Simulation summary

optB86b-vdW predicts that the neutral Te vacancy (site 3 of 3) in MoZrSeTe3 (space group P3m1) (24-atom supercell, referenced to the pure elements) (remark: doubtful: it includes the strain energy of another functional's geometry) has a formation energy of 1.56 eV.
AM05 predicts that a (110)-oriented intermetallic Y3ScAl4 surface (space group P4/mmm) (t_film = 4.9 Å) has a workfunction of 2.49 eV.
LDA gives a (001)-oriented intermetallic Mg5Ga2 surface (space group C2/c) (t_film = 6.8 Å) a workfunction of 3.55 eV.
PBEsol predicts that SnPb2STe2 (space group P-3m1) has a G_H of 29.34 GPa, an E_Hill of 73.55 GPa, a single-crystal elastic constant C11 of 87.63 GPa, a single-crystal elastic constant C12 of 24.94 GPa, a single-crystal elastic constant C13 of 38.09 GPa and a single-crystal elastic constant C33 of 70.30 GPa.
evGW@r²SCAN gives Ge2SeO3 (space group P21) a calculated band gap E_g of 5.35 eV.
HISS gives the (10-10) face of Ti2Co3Ge (titanium cobalt germanide) (space group P63/mmc) (t_film = 8.3 Å) (remark: doubtful: it includes the strain energy of another functional's geometry) a γ_surf of 2.76 J/m^2.
HSE06 gives a Na dopant on an Al site in Ta3Al2C (tantalum aluminum carbide) (space group P4132) (substituted fraction x = 1/8) a calculated electronic gap between occupied and empty levels of 0.000 eV.
r2SCAN predicts that Nb substituting for Sc (8-fold site) in Sc5Si3 (space group P63/mcm) (1 in 30) has an electronic DOS in a window of about ±0.4 eV centered on the Fermi energy of 0.618 states/eV per atom.